Computed values

Q: What does r2SCAN meta-GGA give for La5Au2Zn (space group I4/mcm)?
A: The main component V_zz of the EFG tensor at Au is 10.0 ×10²¹ V/m², the Au-site field-gradient asymmetry parameter is 0.73, the magnitude of C_Q(Au) is 133 MHz and the frequency of the uppermost Au NQR line is 72.0 MHz.

Task: estimate the r2SCAN+U result for Ca2MnIrO6 (space group C2/m).
Answer: main component V_zz of the EFG tensor at Mn 0.95 ×10²¹ V/m² and Mn-site field-gradient asymmetry parameter 0.27

Q: What does r2SCAN meta-GGA give for Pd2Au (space group Immm)?
A: The main component V_zz of the EFG tensor at Au is -1.13 ×10²¹ V/m² and the Au-site field-gradient asymmetry parameter is 0.79.

Task: estimate the r2SCAN+rVV10 result for maslovite (BiPtTe).
Answer: main component V_zz of the EFG tensor at Pt -1.51 ×10²¹ V/m² and Pt-site field-gradient asymmetry parameter 0.00

Q: What does r2SCAN meta-GGA give for SmOs4B4 (space group P42/n)?
A: The main component V_zz of the EFG tensor at Os is 19.2 ×10²¹ V/m², the Os-site field-gradient asymmetry parameter is 0.54, the magnitude of C_Q(Os) is 400 MHz, the frequency of the uppermost Os NQR line is 209 MHz and the B-site field-gradient asymmetry parameter is 0.43.

Q: What does r2SCAN meta-GGA give for Ba6Rh2Au (space group C2/m)?
A: The main component V_zz of the EFG tensor at Au is -19.8 ×10²¹ V/m², the Au-site field-gradient asymmetry parameter is 0.49, the magnitude of C_Q(Au) is 262 MHz and the frequency of the uppermost Au NQR line is 136 MHz.

Task: estimate the r2SCAN+U+rVV10 result for RbCuAuCl6 (space group P1).
Answer: main component V_zz of the EFG tensor at Au 3.24 ×10²¹ V/m², Au-site field-gradient asymmetry parameter 0.51, magnitude of C_Q(Au) 42.9 MHz and frequency of the uppermost Au NQR line 22.4 MHz

Task: estimate the r2SCAN meta-GGA result for VCoPdPt (space group I-4m2).
Answer: main component V_zz of the EFG tensor at Pt 0.62 ×10²¹ V/m² and Pt-site field-gradient asymmetry parameter 0.00